Calculated properties

With r2SCAN+rVV10, we obtain for Ge2Bi2STe4 (R3m) an effective mass of electrons of 0.23 m_e.
With DFT (PBEsol), we obtain for IrCoAl₂ (Fm-3m) a cell parameter a of 5.848 Å, a density ρ of 10.13 g/cm^3, a mean NN distance of 2.532 Å, a shortest Al–neighbor distance in the first coordination shell of 2.532 Å and a maximum first-shell Al–neighbour separation r_max of 2.532 Å.
Calculations on In₃PAs₂ (P3m1) with MS2 yield an atomic volume of 27.3 Å³/atom.
Calculations on Ni5S8 (C2/m) (-2% biaxial strain in the (001) plane) with DFT (PBE) yield a cell parameter a of 9.921 Å, a unit cell dimension b of 6.644 Å, a c of 7.711 Å, a density ρ of 4.646 g/cm^3, a mean NN distance of 2.256 Å and a shortest Ni–neighbor distance in the first coordination shell of 2.228 Å.